Computed values

When a neutral Pd-on-Sb antisite (site 2 of 3) in Sr2CaPd3Sb4 in P-4m2 (30-atom cell, from the pure elements) is calculated with r2SCAN+SOC (remark: doubtful: it includes the strain energy of another functional's geometry), the defect formation energy is 0.43 eV. When a neutral vanadium vacancy (Vac_V) in TaNb₂VN₄ in P6̄m2 (supercell size: 32 atoms, reference: pure elements) is calculated with HSE06 (remark: doubtful: it includes the strain energy of another functional's geometry), the defect formation energy is 4.18 eV. When a neutral Cd vacancy (V_Cd) (site 1 of 2) in ordered Cd₀.₇₅Zn₀.₂₅S in Amm2 (supercell size: 32 atoms, reference: pure elements) is calculated with PBEsol (remark: doubtful), the defect formation energy is 3.87 eV. We ran PBEsol on a neutral Zr vacancy (V_Zr) (8-fold site) in ZrNiAuAl in P6̄m2 (supercell size: 32 atoms, reference: pure elements) and found that its defect formation energy is 3.33 eV. When a neutral Sn vacancy (site 2 of 2) in SnSi3C2Ge2 in P3m1 (48-atom cell, from the pure elements) is calculated with HSE06 (remark: doubtful: it includes the strain energy of another functional's geometry), the defect formation energy is 1.32 eV. We ran PBEsol on a neutral C vacancy (V_C) (next to 1 C) in YC₂ (yttrium dicarbide) in C2/m (24-atom supercell, Y-rich conditions) and found that its defect formation energy is 0.41 eV. When a neutral vanadium vacancy (Vac_V) (site 5 of 6) in ordered V₇W₀.₅Mo₀.₅ in Cmmm (supercell size: 32 atoms, reference: pure elements) is calculated with r2SCAN, the defect formation energy is 3.16 eV. We ran SevenNet-l3i5 (machine-learned potential) on a neutral Fe vacancy (V_Fe) (site 2 of 4) in Ti₃Fe₈Al in R3m (supercell size: 36 atoms, reference: pure elements) and found that its defect formation energy is 1.58 eV. We ran PET-OMAD-S (machine-learned potential) on a neutral Nb vacancy (V_Nb) (next to 2 As and 4 P) in ordered NbAs₀.₂₅P₀.₇₅ in Pc (supercell size: 32 atoms, reference: pure elements) and found that its defect formation energy is 3.42 eV. We ran SevenNet-0 (machine-learned potential) on a neutral Ga vacancy (V_Ga) (site 3 of 3) in Sc₂In₃Ga₃N₈ in Cm (supercell size: 32 atoms, reference: pure elements) (remark: doubtful: the cell, or its vacuum, may be too small for this result) and found that its defect formation energy is 5.21 eV. When a neutral Mg-on-Al antisite (Mg_Al) in Mg₆ZnAl in C2/m (supercell size: 32 atoms, reference: pure elements) is calculated with SCAN (remark: doubtful: it includes the strain energy of another functional's geometry), the defect formation energy is 0.07 eV. We ran r2SCAN on a neutral Au vacancy (V_Au) in Cs₃Au₂I in P4/mmm (supercell size: 24 atoms, reference: pure elements) and found that its defect formation energy is 0.74 eV.